Computed values

CaGa2As2 (R-3m), (11-20) surface, 6.1 Å film | DFT-PBEsol (remark: doubtful) | vacuum work function 3.96 eV
Ni3IrGe2Si2(100) surface (I4mm), 9.3 Å film | DFT-PBE | vacuum work function 4.77 eV
niobium(IV) carbide, (0001) film, about 9 Å thick, with In for the outermost Nb | DFT-PBEsol | vacuum work function 3.72 eV
Li5Mg (P-62m), (10-10) surface, 4.6 Å film | RPBE | vacuum work function 2.37 eV